formula, symmetry, system, method, result, measured
Cs2MoCl4I2, I4/mmm, "point defect V_Cs^{0}, 36-site supercell, all Δμ = 0 relative to the elemental phases", DFT-r2SCAN, E_f 4.51 eV, -
Co4InSe8, F-43m, -, PBEsol+DMFT, largest local d moment surviving at long times in the paramagnet 0.117 Bohr magnetons; largest equal-time local magnetic moment of any d shell 1.336 Bohr magnetons, -
(11-20) Pb2SeTe surface, R3m, 4.3 Å thick film, PET-OMAD-S (machine-learned potential), surface energy 0.28 J/m², -
CoCuSnBi, P3m1, "neutral Bi vacancy, 36-atom cell", EV93, density of electronic states g(E) within roughly 0.4 eV on either side of the Fermi level 0.681 states/eV per atom, -
cinnabar-type CdTe, -, "point defect Se_Te, substitution level 1/12", mTASK, calculated widest DOS gap near the Fermi level E_F 1.246 eV; calculated energy separation between the highest filled and lowest empty states 1.246 eV, undoped CdTe (F-43m): band gap 1.49 eV (300 K)
InAl2PSb2, P3m1, "(11-20) surface, 4.3 Å film", DFT-HSE06, calculated minimum vertical band gap 2.278 eV, -
CaCrNiAs2, I-4m2, "point defect W_Cr, substitution level 1/5", PBEsol+DMFT, largest local d moment surviving at long times in the paramagnet 2.519 Bohr magnetons; largest equal-time local magnetic moment of any d shell 3.089 Bohr magnetons, -
Ir2Co2NiAl5, -, "(110)-cut slab, thickness ≈ 8 Å, indexed as {101} in the underlying tetragonal cell, Ag substituted for the outermost Al", PBEsol+SOC, magnetic moment 0.11 Bohr magnetons per atom, -